Computed values

Ti (P6/mmm), (10-11) surface, 11.4 Å film by r2SCAN+rVV10 -> near-Fermi-level density of states (DOS, window half-width ≈ 0.2 eV) 1.264 states/eV per atom
C₂PtU₂ (I4/mmm) by MVS -> near-Fermi-level density of states (DOS, window half-width ≈ 0.2 eV) 1.308 states/eV per atom, DOS spin polarization near E_F 84.93 %, maximum atom-resolved spin moment 1.817 μB